First-principles data

Calculations on RuCoCr6 (Pm-3) with r²SCAN-L yield a density of states within about 0.4 eV of the Fermi level of 1.350 states/eV per atom.

With LDA, we obtain for a neutral bismuth antisite on the scandium site (Bi(Sc)) (site 3 of 3) in BiSc4Se3 (Pmmm) (supercell size: 32 atoms) a density of states within about 0.4 eV of the Fermi level of 0.589 states/eV per atom.